DFT results

Calculations on B2 HfRu(110) surface (Pm-3m) (18.1 Å slab) with DFT-r2SCAN yield a γ_surf of 2.57 J/m2.

With DFT-HSE06, we obtain for tetragonal Mg3HfAu4(110) surface (P4/mmm) (4.6 Å slab) (remark: doubtful: it includes the strain energy of another functional's geometry) a γ_surf of 1.05 J/m2.

Calculations on the (11-20) surface of RhNiSi4 (R-3m) (7.8 Å film) with DFT-r2SCAN yield a γ_surf of 1.37 J/m2.

With MACE-MPA-0+D3(BJ) (machine-learned potential), we obtain for the (001) surface plane of monoclinic potassium tantalate (KTaO3) (C2/c) (10.5 Å slab) a γ_surf of 0.67 J/m2.